Simulation summary

Zn2CdTe3 (Cmc2_1); MS-B86bl; hole conductivity effective mass (directional harmonic mean): 0.227 mₑ
CsKLaBiSe4 (P2/m); r²SCAN (remark: doubtful); hole conductivity effective mass (directional harmonic mean): 0.790 mₑ
Sr2Lu2O5 (P4/mmm); HISS+SOC (remark: doubtful); hole conductivity effective mass (directional harmonic mean): 1.308 mₑ
PbGeBr4 (P2/m); SCAN+rVV10; hole conductivity effective mass (directional harmonic mean): 1.030 mₑ; total-energy difference E − E_C2: 4.58 meV atom⁻¹
Cs2Rb2Ag2PAs (Pm); GGA-PBEsol; hole conductivity effective mass (directional harmonic mean): 1.315 mₑ
massicot (lead(II) oxide); DFT-LDA (remark: doubtful); hole conductivity effective mass (directional harmonic mean): 5.715 mₑ
C16H12N8Se2 (P-1), at 1.5 GPa; rVV10 (remark: doubtful); hole conductivity effective mass (directional harmonic mean): 2.710 mₑ
Ba2SrUO6 (Fm-3m); LAK (remark: doubtful); hole conductivity effective mass (directional harmonic mean): 1.501 mₑ
Pb4CdSe2Te3 (I4mm); mTASK; hole conductivity effective mass (directional harmonic mean): 0.216 mₑ
ScY2GaN4 (Cmmm); HLE16; hole conductivity effective mass (directional harmonic mean): 0.449 mₑ
tetragonal CaTiO3 (I4/mcm), +1.5% uniaxial strain along [110], other dimensions held; GGA-PBEsol (remark: doubtful); hole conductivity effective mass (directional harmonic mean): 1.988 mₑ
AlBiO3 (C2/m), -1% biaxial strain in the (001) plane; r²SCAN; hole conductivity effective mass (directional harmonic mean): 1.502 mₑ; median photon energy of the optical transitions: 6.927 eV; energy relative to the unstrained structure: 1.386 meV atom⁻¹; avg. in-plane stress (+ = tension): -1.588 GPa
In2PbCl2Br2 (C2/m), -1.2% biaxial strain in the (001) plane; DFT-LDA; hole conductivity effective mass (directional harmonic mean): 0.639 mₑ
Ag2PbSnO4 (P-6m2); r²SCAN; hole conductivity effective mass (directional harmonic mean): 0.731 mₑ
Mg2Hg3ZnS6 (P3m1), at 2 GPa; AM05; hole conductivity effective mass (directional harmonic mean): 0.352 mₑ
ordered Sn0.625Ge0.375O (P4mm), +1.5% biaxial strain in the (001) plane; DFT-LDA; hole conductivity effective mass (directional harmonic mean): 1.569 mₑ